Calculated properties

- a-SiCN:H (21 at.% H, Si46N32C26H28), reaction Si-C + H2O → Si-OH + H-C of one molecule with one Si-C bond, at one 1.92 Å bond picked as typical, with the attacked Si bonded to 1 H, 1 N and 2 C, and the leaving C to 4 Si at angles of 97°, 111° and 119° to the bond: rev-vdW-DF2 on r2SCAN+rVV10 geometries (remark: the same calculation in r2SCAN+rVV10 missed its lab check on reaction energies; the glass is a bond-switching model; this glass's gap and easiest reactions may be those of defects) net reaction energy E_rxn (reference: molecule in vacuum and empty glass matrix, negative values favorable) -0.48 eV
- H_i defect in amorphous In-Ga-Zn oxide, cation ratio In:Ga:Zn = 2:1:3, simulation cell of 162 atoms, sample ID 1: r²SCAN (remark: a learned potential made the glass; the activation energy is too high, to judge by measurements) percolation threshold energy for long-range hopping above the most stable site, charge state +1 1.50 eV